BaGaIO<sub>6</sub> in P312, trigonal; DFT (r2SCAN); max. principal κ<sub>L</sub> (300 K, BTE, r2SCAN) 7.04 W/m-K
monoclinic wolframite scandium orthoniobate; DFT (r2SCAN); max. principal κ<sub>L</sub> (300 K, BTE, r2SCAN) 10.46 W/m-K
ordered Ga<sub>0.875</sub>Al<sub>0.125</sub>Sb in F-43m, cubic; r2SCAN+rVV10; max. principal κ<sub>L</sub> (300 K, BTE, r2SCAN) 35.47 W/m-K
chalcopyrite-type zinc tin diphosphide; DFT (r2SCAN); max. principal κ<sub>L</sub> (300 K, BTE, r2SCAN) 38.85 W/m-K
LaGeH in Pnma, orthorhombic, temperature: 300; DFT (r2SCAN) (remark: without scattering by electrons; metallic, and in good metals electrons carry most of the heat; the lattice part leaves out scattering by electrons, so may be too high); max. principal κ<sub>L</sub> (300 K, BTE, r2SCAN) 11.69 W/m-K; lattice contribution to the thermal conductivity at 300 K (directional average, single isotope per element, r2SCAN + BTE) 8.31 W/m-K; lattice thermal conductivity along the a axis at 300 K from the Boltzmann transport equation with r2SCAN 7.16 W/m-K; κ<sub>L</sub> along b at 300 K (r2SCAN, phonon BTE) 11.69 W/m-K; κ<sub>L</sub>,c(300 K) from DFT (r2SCAN) + phonon BTE 4.82 W/m-K
aluminium nitride (AlN); DFT (r2SCAN); max. principal κ<sub>L</sub> (300 K, BTE, r2SCAN) 341.58 W/m-K
CdSnAsP in I2<sub>1</sub>2<sub>1</sub>2<sub>1</sub>, orthorhombic; DFT (r2SCAN); max. principal κ<sub>L</sub> (300 K, BTE, r2SCAN) 11.60 W/m-K
CsHoO2 in P63/mmc; DFT (r2SCAN); max. principal κ<sub>L</sub> (300 K, BTE, r2SCAN) 8.91 W/m-K